Calculated properties

Within r²SCAN+rVV10, F-43m InSb(110) on Fm-3m SnTe(100), fit 2 is found to have an ideal work of separation (W_sep) of 0.470 J/m2, a shortest nearest-neighbor distance across the interface of 2.97 angstrom and an interfacial dipole shift of 0.264 eV.
Within r²SCAN+rVV10, a film of W2C(010) on ZrS3(001) (remark: this method failed a lab check: work of separation) is found to have an ideal work of separation (W_sep) of 2.56 J/m2.
a film of TiRu(110) on cubic CdS(110) was studied in r²SCAN+rVV10 (remark: this method failed a lab check: work of separation), where its ideal work of separation (W_sep) equals 2.21 J/m2.
a film of MgB2(10-11) on BaSnO3(100) was studied in r²SCAN+rVV10 (remark: this method failed a lab check: work of separation), where its ideal work of separation (W_sep) equals 3.25 J/m2.
Within r²SCAN+rVV10 with HSE06 band edges, the Co(0001)/monolayer α-In2Se3 (tetrahedral In down) contact (remark: the sheet didn't stay whole; this method failed a lab check: a barrier's change between two contacts, against spectra) is found to have an n-SBH of -0.0421 eV and a p-SBH of 1.58 eV.
a film of MnIr(101) on AuSn(10-10) was studied in r²SCAN+rVV10, where its ideal work of separation (W_sep) equals 2.51 J/m2, its shortest nearest-neighbor distance across the interface equals 2.61 angstrom and its V_CPD equals 0.584 eV.
Within r²SCAN+rVV10 with HSE06 band edges, BaAg2(011) on a MnF2(101) substrate (remark: this method failed a lab check: a barrier's change between two metals on one substrate) is found to have an n-SBH of 1.06 eV and a p-SBH of 3.76 eV.
Within r²SCAN+rVV10 with HSE06 band edges, Ca3VN3(001) on a RbLuO2(10-11) substrate is found to have a valence band offset (Ca3VN3 relative to RbLuO2) of 3.22 eV and a conduction band offset (Ca3VN3 relative to RbLuO2) of -0.0400 eV.